Calculated properties

[PBEsol] CoSi2(597) surface, fluorite structure, unreconstructed, terrace ending in a whole Si-Co-Si layer, vicinal to (111), third lowest-energy edge termination in PBEsol at midway chemical potentials, whose least coordinated atom is Co with 4 neighbours, with 1 fewer Si atom per period than the crystal and its terraces would have (remark: not checked against measurements): work function = 4.82 eV
[LDA] dual cation-doped m-HfO2 (P21/c) with Y on 12.5% and Ti on 6.25% of cation sites and charge-compensating vacancies on 3.12% of O sites, stress-free, one quasi-random Hf26Y4Ti2O62 cell (remark: not checked against measurements; the polar phase is strongly distorted): energy relative to the polar Pca21 phase = -23.2 meV per formula unit